{"compound": "silicon", "system": "Cr-B pair (Crᵢ–B_Si), charge 0, C3v symmetry, local vibrational mode: the only one found about its light atoms", "method": "HSE06 at r2SCAN's lattice", "remark": "further local modes may be missing", "harmonic wavenumber (64-site cell, one k-point) [cm-1]": 700}
{"compound": "the reaction chd* → cyclo[CH2CHCHCHCHCH]* + H* on Ir(111) precovered with 1.9 (MeCp) per nm²", "system": "1.61 nm² cell, chd: 1,3-cyclohexadiene", "method": "rev-vdW-DF2", "remark": "this method missed its lab check on clean surfaces' barriers; any barrier to entering the layer is left out", "energy of the transition state relative to the gas-phase reactant [eV]": -1.53}
{"compound": "an O vacancy holding one H in amorphous In-La oxide (In:La = 5:1)", "method": "r2SCAN meta-GGA", "remark": "a learned potential made the glass; not checked against measurements; in r2SCAN it would probably ionise first at some sites", "standard deviation over sites of the lowest single-hop barrier (charge +1, from H on metal to a hydroxyl) [eV]": 0.29, "standard deviation over sites of the lowest single-hop barrier (charge +1, H moves among the metals) [eV]": 0.45}
{"compound": "gallium antimonide", "system": "antimony–gallium divacancy (Vac_Sb–Vac_Ga), charge -2, atom: Sb with 3 Ga at 2.64 Å, 2.3 Å from the defect", "method": "PBEsol ΔSCF on r2SCAN geometries", "remark": "such values missed their lab check, which had only other elements; one k-point can split like atoms by about 0.3 eV", "core-level Sb 3d binding-energy shift (relative to the perfect crystal) [eV]": -0.87}
{"compound": "amorphous ternary oxide containing gallium and zinc in a mole ratio of 1 to 5", "system": "O atom (of a hydroxyl; neighbours Zn at 1.94 Å (which has 4 O), Zn at 2.01 Å (4 O), Zn at 2.10 Å (4 O); H at 0.994 Å; 0.99 Å from the defect) at interstitial H (charge +1; as a hydroxyl; nearest metals Zn at 2.5 Å, Ga at 2.5 Å, Zn at 2.5 Å, Zn at 2.6 Å and Zn at 2.7 Å)", "method": "r2SCAN meta-GGA", "remark": "not checked against measurements; a learned potential made the glass; without the cell's charged background, about 0.2 eV higher per unit of positive charge; with the core hole its sign may differ", "initial-state O 1s binding-energy shift (relative to its element's mean in the defect-free film) [eV]": 0.42, "initial-state O 1s binding-energy shift (relative to the same atom without the defect) [eV]": 0.67}
{"compound": "a-Co₅₀Ti₅₀", "system": "melt-quenched, collinear ferromagnetic initialisation", "method": "GGA-PBEsol", "remark": "a learned potential made the glass", "density of states at the Fermi level [states/(eV atom)]": 0.96}
{"compound": "amorphous In-Zn oxide (In:Zn = 1:1)", "system": "Zn atom (with a share of the trapped electrons; neighbours O at 1.86, 1.99 and 2.01 Å; nearest metal In at 2.66 Å; 5.62 Å from the defect) at interstitial H (charge -1; as a hydroxyl; nearest metals In at 2.5 Å, In at 2.7 Å, In at 2.8 Å, In at 2.8 Å and In at 3.1 Å)", "method": "HSE06 on r2SCAN geometries", "remark": "such values missed their lab check; a learned potential made the glass; it may ionize in a larger cell; metals trap two of the electrons, and in HSE06 such forms are almost never as stable as charge +1", "quadrupole coupling C_Q of ⁶⁷Zn [MHz]": -23.9, "field-gradient asymmetry η": 0.20}
{"compound": "Cl-for-H exchanged 4H-SiC(000-1) (9.2 per nm²) starting from one H on every top C", "system": "removal of one surface atom as SiCl(g), lateral cell area of 0.98 nm²", "method": "r2SCAN+rVV10", "remark": "not checked against measurements; a rebuilt layer, which a real surface needn't reach; an upper bound; on the hexagonally stacked one of this polytype's two terraces", "removal energy (at the easiest site found, with any ligands taken from the surface) [eV]": 6.51}
{"compound": "bare (0001)-oriented ruthenium surface", "system": "surface Ru atom (bonded to H and 9 Ru; level with the adsorbate-free surface's top heavy atom) beside the adsorbed product of the step Ru(EtCp)2 → Ru(EtCp)* + EtCp*, surface concentration Γ = 0.99 nm⁻²", "method": "PBEsol ΔSCF on r2SCAN+rVV10 geometries", "remark": "its lab check passed, but had no case like this; the product may have lower forms", "core-level Ru 3d5/2 binding energy (from the Fermi level, calibrated to one measured line) [eV]": 279.78, "core-level Ru 3d5/2 binding-energy shift (relative to the substrate's own line) [eV]": -0.21}
{"compound": "zinc-blende Si₀.₅Ge₀.₅", "space_group": "F-43m, No. 216", "system": "substitutional S on the Si site (S_Si), an ordered alloy, charge +1, spin 1/2, about Td symmetry, nucleus: Ge with 4 Si at 2.40 Å, 7.75 Å from the atom with the most spin, mean of 12 alike", "method": "DD-PBE0 on HSE06 geometries", "net spin on the atom (in its Voronoi cell) [electrons]": 0.004}
{"compound": "reaction NiH(tmeda)Cl* + H* → Ni(tmeda)Cl* + H2* on Al-terminated NiAl(100)", "system": "tmeda: tetramethylethylenediamine", "method": "RPBE//rev-vdW-DF2", "remark": "the saddle has no imaginary mode on a rigid slab", "activation barrier from the separately adsorbed reactants [eV]": 1.58}
{"compound": "Ti-doped ZnO (P63mc, 6.25% of Zn sites substituted, 2.6×10²¹ cm⁻³)", "system": "neutral dopant array, unrelaxed cell (undoped r2SCAN lattice), site symmetry m, SOC off", "method": "HSE06 on r2SCAN geometries", "remark": "not checked against measurements; another form is close in energy, and other methods may prefer it", "computed mean energy of the majority-spin Ti d level in the gap (above the valence band edge) [eV]": 2.27, "computed bottom of the majority-spin Ti d level in the gap (above the valence band edge) [eV]": 2.23, "computed top of the majority-spin Ti d level in the gap (above the valence band edge) [eV]": 2.33, "filling of the majority-spin Ti d level in the gap [%]": 100, "share on Ti of the majority-spin Ti d level in the gap [%]": 84}
{"compound": "the reaction MoO2Br2* → MoOBr2* + O* on Mo(321) precovered with 5.4 Al per nm²", "system": "1.11 nm² cell", "method": "optB88-vdW//rev-vdW-DF2", "remark": "the same calculation in rev-vdW-DF2 missed its lab check on clean surfaces' barriers; it may split as it lands", "activation barrier from the adsorbed reactant [eV]": 0.35}
{"compound": "an extra Sr atom in amorphous SiBCN with 8% H", "system": "Fermi level at mid-gap", "method": "r2SCAN meta-GGA", "remark": "not checked against measurements; the glass is a bond-switching model; no lower charge was tried; the guest binds to a flaw of the glass in some cells", "most stable charge state [e]": 0.00}
{"compound": "GaN(0001) with 75% OH and 25% H₂O on the top-layer Ga sites", "system": "surface O atom (bonded to H and Ga; accepting an H bond from O, donating an H bond to Cl; 0.1 Å below the adsorbate-free surface's top heavy atom) beside the adsorbed product of the step O-H* + Si2Cl6 → O-Si(SiCl3)Cl2* + HCl (SiCl3 = trichlorosilyl), surface concentration Γ = 0.95 nm⁻²", "method": "r2SCAN on r2SCAN+rVV10 geometries", "remark": "the slab has an unscreened polarization field; the surface is metastable, as it has a lower form; the product may have lower forms", "Bader charge of O (ground state) [e]": -1.29, "Bader charge of O (with the core hole, counting its charge) [e]": -0.85}
{"compound": "amorphous Ga2O3", "system": "Ga atom (bonded to 4 O; to 5 O without the defect; 3.84 Å from the defect) at an O vacancy (charge 0; the missing O was bonded to 4 Ga; nearest metals Ga at 1.2 Å, Ga at 1.7 Å, Ga at 2.2 Å, Ga at 2.5 Å and Ga at 3.5 Å)", "method": "HSE06 on r2SCAN geometries", "remark": "such values missed their lab check; a learned potential made the glass", "quadrupole coupling C_Q of ⁷¹Ga [MHz]": 23.4}
{"compound": "cubic zirconium mononitride", "space_group": "Fm-3m, No. 225", "system": "boron atoms randomly occupying nitrogen lattice sites, N-site fraction 6%, overall site fraction 2.9/100", "method": "GGA-PBEsol", "root-mean-square displacement of the atoms from their lattice sites [Å]": 0.02, "largest principal strain against the perfect crystal at equal volume (in any cell, uncertain by up to 2 points) [%]": 0.2}
{"compound": "beta-Si3N4", "space_group": "P63/m", "system": "Hf on Si's site next to a vacancy of N, charge -2, spin 1/2, on the N site with 3 Si at a mean 1.74 Å, about Cs symmetry, nucleus: Si with 3 N at 1.80 to 1.82 Å, 2.62 Å from the atom with the most spin, mean of 2 alike", "method": "PBEsol on HSE06 geometries", "net spin on the atom (in its Voronoi cell) [electrons]": 0.097}
{"compound": "ferroelectric orthorhombic hafnia", "system": "vacancy-Zr pair (Vac_O–Zr_Hf), charge -1, spin 1/2, on the O site with 4 Hf at a mean 2.18 Å, about C1 symmetry, nucleus: Hf with 7 O at 2.04 to 2.22 Å, 3.93 Å from the atom with the most spin", "method": "PBEsol on HSE06 geometries", "remark": "the electron may be partly the host's own", "net spin on the atom (in its Voronoi cell) [electrons]": 0.005}
{"compound": "the gas-phase dissociative electron attachment e⁻ + Hf(NMe2)3(NSi2H6) → Hf(NMe2)3⁻ + NSi2H6", "method": "B2GP-PLYP-D3(BJ)//ωB97X-D3(BJ)", "remark": "not checked against measurements", "thermochemical threshold energy at 0 K [eV]": 5.14}
{"compound": "cyclo[CCCH₂CHCHCHCHCH]/θ-CuAl₂(101), Al/Cu termination", "method": "rev-vdW-DF2", "remark": "this method missed its lab check", "formation energy (against CH4(g) and H2(g)) [eV]": 9.30}
{"compound": "Rh monomer at an A step (square microfacet) on Ni(111)", "method": "RPBE", "energy at the step's foot relative to the terrace [eV]": -1.065}
{"compound": "α-Al₂O₃(0001), initially bare, with O replaced by 2 F at 0.7 per nm²", "system": "recoil ejection of F from the surface, PKA: F with 3 F–Al bonds to the surface, depth from topmost atom: 2.33 Å, E_PKA = 14.97 eV, direction: outward normal, cell: 1.37 nm², temperature: 0 K, one trajectory", "method": "r2SCAN molecular dynamics", "force pulling the F back (at 4.42 fs) [eV/Å]": 2.94, "force pulling the F back (at 9.07 fs) [eV/Å]": 5.63, "force pulling the F back (at 13.37 fs) [eV/Å]": 6.85, "force pulling the F back (at 19.34 fs) [eV/Å]": 4.05, "force pulling the F back (at 26.07 fs) [eV/Å]": 2.33, "force pulling the F back (at 34.82 fs) [eV/Å]": 1.62}
{"compound": "amorphous ternary oxide containing gallium and zinc in a mole ratio of 2 to 1", "system": "O atom (neighbours Ga at 1.87 Å (which has 4 O), Ga at 1.94 Å (4 O), Zn at 2.06 Å (3 O), Zn at 2.07 Å (5 O); 3.0 Å from the defect) at an O vacancy (charge 0; the missing O was bonded to 2 Ga and 1 Zn; nearest metals Zn at 1.3 Å, Ga at 1.6 Å, Ga at 2.8 Å, Ga at 3.2 Å and Ga at 3.5 Å)", "method": "r2SCAN with half a core hole", "remark": "such values missed their lab check; a learned potential made the glass; includes a lasting rearrangement of the glass", "shift of the onset of the O K-edge absorption (relative to the same atom without the defect) [eV]": 0.45, "shift of the centroid of the O K-edge absorption (relative to the same atom without the defect) [eV]": 0.07}